Computed values

According to r2SCAN+rVV10, orthorhombic Ge1 O1 Se2 Sr1 [P2₁2₁2₁, No. 19] has a bulk modulus B0 of 27 GPa.
At the DFT (r2SCAN) level, the neutral point defect V_Ga in cubic Ag1 Ga1 Sc2 [Fm3̄m, No. 225] (gallium-rich environment) shows a formation energy of 2.7 eV.
At the DFT (r2SCAN) level, a (011̄8)-oriented surface of rhombohedral B1 O1 Ti2 [R3̄m, No. 166] shows a γ_surf of 1.9 J m-2.
According to DFT (r2SCAN), Al3BC [P63cm] has a magnetic moment per atom of 0.0 μ_B/atom.
According to DFT (r2SCAN), tetragonal Ba1 O12 Ru6 [P4/n, No. 85] has a magnetic moment per atom of 0.0 μ_B/atom.
At the rev-vdW-DF2 level, monoclinic F2 Ga6 O10 Sn1 [Cm, No. 8] shows a heat of formation of -2.0 eV atom⁻¹.
According to DFT (r2SCAN), BaHfZrOs3PtAl2 [Pmmn] has a ρ_calc of 11.47 g/cm^3, a decomposition energy ΔEd (compound minus competing phases) of 68 meV atom⁻¹, an atomisation energy per atom of 6.36 eV atom⁻¹ and an electronic DOS g(EF) of 0.39 per eV per atom.
According to r2SCANh, monoclinic O5 Sn1 Zr2 [P2₁/c, No. 14] has a magnetic moment per atom of 0.0 μ_B/atom.